DFT results

Al(CH3)3Cl* → Al(CH3)2Cl* + CH3* on Mo(111) / optB88-vdW//rev-vdW-DF2 (remark: this method puts whole depositions too far uphill) / reaction energy for separately adsorbed reactants and products -1.36 eV
amorphous Si2N2O (1.7 NH2/nm², 3.4 OH/nm², 3.4 NH/nm²), reaction N-H* + SiCl4 → N-SiCl3* + HCl, 1.18 nm² cell / optB88-vdW//r2SCAN+rVV10 (remark: not checked against measurements; its edge-sharing tetrahedra may be unusually reactive; one patch of a glass that a learned potential made; the slab has a lower form) / reaction energy to the fully separated products, referenced to the separated reactants -0.17 eV
Ru(0001) (clean surface), reaction RuO4 → RuO3* + O* at a full inhibitor layer of trimethylamine (bound by NMe3 → C3H8N* + ½ H2; 3.2 per nm²), less one molecule per cell,, 1.57 nm² cell / rev-vdW-DF2//r2SCAN+rVV10 (remark: not checked against measurements; its electronic state is in doubt) / reaction energy to the adsorbed products, relative to the separated reactants -4.70 eV
the reaction Ir(MeCp)(cod)* + O* → Ir(MeCp)* + cyclo[CH(O)CH2CH2CHCHCH2CH2CH]* on Ir(211), cod: 1,5-cyclooctadiene / r2SCAN+rVV10//rev-vdW-DF2 (remark: this method puts whole depositions too far uphill) / reaction energy for separately adsorbed reactants and products -0.55 eV
H dissociation step SiHOC(CH3)(CHC(CH3)(O))(ad) → SiOC(CH3)(CHC(CH3)(O))(ad) + H(ad) on the Si-terminated RhSi(011) slab (MnP-type bulk cell with b < a < c) / RPBE//rev-vdW-DF2 (remark: not checked against measurements) / reaction energy for separately adsorbed reactants and products 0.53 eV
reaction TaHF4* + H* → TaF4* + H2* on Al-terminated Al3Ta(110) / RPBE//rev-vdW-DF2 (remark: this method puts whole depositions too far uphill) / reaction energy for separately adsorbed reactants and products -0.02 eV
α-cristobalite SiO2(101) with 4.9 single Si-OH groups per nm², reaction O-H* + Zr(NEtMe)4 → O-Zr(NEtMe)3* + HNEtMe (first ligand exchange), 1.63 nm² cell / RPBE//r2SCAN+rVV10 (remark: not checked against measurements; other bonds change too) / reaction energy with both reactants and products at infinite separation -1.62 eV / energy change from separated reactants to products still adsorbed on the surface -0.89 eV / desorption energy E_des (gaseous product) -0.73 eV
NH2/NH-terminated amorphous Si3N4 (4.3 NH2/nm², 4.3 NH/nm²), reaction [C4H7O2]* + HfCl4 → Cl* + [C4H7O2]HfCl3 at a full inhibitor layer of butanoic acid (bound by nPrCOOH + NH2* → C4H7O2* + NH3; 4.3 per nm²), less one molecule per cell,, 1.16 nm² cell / rev-vdW-DF2//r2SCAN+rVV10 (remark: not checked against measurements; its edge-sharing tetrahedra may be unusually reactive; one patch of a glass that a learned potential made; the slab has a lower form) / reaction energy to the adsorbed products, relative to the separated reactants -0.68 eV / reaction energy to the fully separated products, referenced to the separated reactants 0.29 eV